| compound | symmetry | case | method | result |
|---|---|---|---|---|
| rhombohedral Ge₂SiC(11-20) slab | R3m | film 5.3 angstroms in thickness | PET-OMAD-S (machine-learned potential) | surface energy per unit area 1.01 J m-2 |
| trigonal Mn₂CaP₂ | P-3m1 | - | r2SCAN meta-GGA | electronic density of states near the Fermi level (within about 0.2 eV) 0.540 states/eV per atom; spin polarisation near the Fermi level -2.10 %; maximum local spin moment 2.455 Bohr magnetons |